Simulation summary

With r²SCAN molecular dynamics, we obtain for the Ga PKA in ordered In₀.₅Ga₀.₅As (CuAu-ordered zinc-blende lattice, recoiling atom coordinated by 4 As, 144-atom supercell at 0 K, launched along [0.32 -1 -0.62] (23° from the nearest bonded neighbour), 1.0 Å impact parameter on the As atom 2.3 Å ahead, one trajectory, recoil energy 24.8 eV) a recoil atom displacement after 654.65 fs of 0.24 Å, a recoil atom displacement after 982.46 fs of 0.31 Å and a recoil atom displacement after 1469.96 fs of 0.45 Å.